First-principles data

DFT-HSE06 predicts that C8H12Cl2CuN6 (P21/c) has a calculated least direct gap of 4.08 eV.
DFT-HSE06 gives H3OCdCl3 (Pnma) a calculated least direct gap of 5.09 eV and a calculated band gap with spin-orbit coupling of 4.97 eV.
DFT-HSE06 gives C4H4N2O10V4Zn (Cmcm) a calculated least direct gap of 1.67 eV.
DFT-HSE06 predicts that MnK2CsCl5 (I4/mcm) has a calculated least direct gap of 5.68 eV.
DFT-HSE06 gives SnIn2Na2Se6 (C2/m) a calculated least direct gap of 1.70 eV, a calculated band gap with spin-orbit coupling of 1.53 eV and a calculated least direct gap with spin-orbit coupling of 1.69 eV.
DFT-HSE06 predicts that Gd4N2S3 (C2/m) has a calculated least direct gap of 2.27 eV.
DFT-HSE06 gives GaMnTl2Se4 (I-4) a calculated least direct gap of 0.77 eV and a calculated band gap with spin-orbit coupling of 0.63 eV.
GW (G₀W₀@r²SCAN) predicts that maghrebite (MgAl2(AsO4)2(OH)2·8H2O) has a calculated least direct gap of 8.04 eV, a quasiparticle weight at valence top of 0.80, a quasiparticle weight at conduction bottom of 0.86, a calculated band gap with spin-orbit coupling of 7.96 eV and a calculated least direct gap with spin-orbit coupling of 8.04 eV.
DFT-HSE06 predicts that TlZnSO4Cl (P21/c) has a calculated least direct gap of 5.71 eV, a calculated band gap with spin-orbit coupling of 5.49 eV and a calculated least direct gap with spin-orbit coupling of 5.49 eV.
DFT-HSE06 gives CuHg2AlSe4 (I-4) a calculated least direct gap of 0.88 eV, a calculated band gap with spin-orbit coupling of 0.79 eV and a calculated least direct gap with spin-orbit coupling of 0.79 eV.
DFT-HSE06 predicts that KMnH2BP2O9 (P21/c) has a calculated least direct gap of 5.68 eV.
DFT-HSE06 predicts that Bi2SeS2 (Immm) has a calculated least direct gap of 1.32 eV, a calculated band gap with spin-orbit coupling of 0.41 eV and a calculated least direct gap with spin-orbit coupling of 0.44 eV.
r²SCAN+rVV10 predicts that ScKFr2I6 (Fm-3m) has a calculated least direct gap of 2.72 eV, a calculated band gap with spin-orbit coupling of 2.52 eV and a calculated least direct gap with spin-orbit coupling of 2.55 eV.
DFT-HSE06 predicts that ordered Rb0.25Na0.75PaO3 (Im-3) has a calculated least direct gap of 5.19 eV, a calculated band gap with spin-orbit coupling of 4.37 eV and a calculated least direct gap with spin-orbit coupling of 4.50 eV.
r²SCAN+rVV10 predicts that Pd2KTe3 (R-3m) has a calculated least direct gap of 0.21 eV and a calculated band gap with spin-orbit coupling of 0.10 eV.
DFT-HSE06 predicts that VLiNaBr6 (C2) has a calculated least direct gap of 1.53 eV.